Calculated properties

1. Sr2MgAs2 (Cmc21): r2SCAN+rVV10 net magnetization 0.00 μ_B/atom
2. HfTiSn (P63/mmc), pair: Hf Ti: PET-MAD, in a cluster expansion on structures that the potential relaxed and DFT didn't (remark: or higher) T for full site disorder (MLIP-based CE) 4000 K
3. tetragonal W5Si3: DFT (r2SCAN) calculated energy band gap 0.00 eV [measured: band gap 0 eV (a metal, no gap)]
4. Ni3PbBiSe2 (R-3m): DFT (r2SCAN) density ρ 9.46 g/cm^3, cohesive energy per atom 3.67 eV atom⁻¹, DOS at the Fermi level 0.293 per eV per atom
5. ordered Rb0.5K0.5Au2 (Cmcm): r2SCAN+rVV10 density ρ 8.99 g/cm^3, energy above the convex hull of competing phases 129 meV per atom, cohesive energy per atom 2.99 eV atom⁻¹, DOS at the Fermi level 0.30 per eV per atom
6. BaTi2Nb2O6 (P4/mmm): r2SCAN+rVV10 formation energy from the elements -2.94 eV atom⁻¹
7. Nb2PtAl (F-43m): DFT (r2SCAN) density ρ 10.30 g/cm^3, cohesive energy per atom 5.86 eV atom⁻¹, DOS at the Fermi level 0.808 per eV per atom
8. Zn3F7 (Pmmm): DFT-PBEsol net magnetization 0.00 μ_B/atom
9. Cs2NaLaBr6 (I4/m): r2SCAN+rVV10 formation energy from the elements -2.12 eV atom⁻¹
10. RbBrClF (P4mm): hybrid DFT (HSE06) calculated E_g^dir 3.45 eV
11. Cs2BiReO6 (P3m1): DFT (r2SCAN) net magnetization 0.00 μ_B/atom
12. CaHgCl4 (P21/c): G0W0 with spin-orbit coupling calculated energy band gap 4.43 eV
13. LiNiAs (Pnma): DFT (r2SCAN) average volume per atom 13.8 Å^3/atom
14. MgCN2 (R-3m): DFT (r2SCAN) optical dielectric constant calculated with r2SCAN 3.21
15. Cr2S3 (C2/m): hybrid DFT (HSE06) calculated energy band gap 1.06 eV [measured: Cr2S3 (phase not stated): band gap 0.9 eV]
16. La3Cu3P4 (I-43d): DFT (r2SCAN) calculated energy band gap 0.75 eV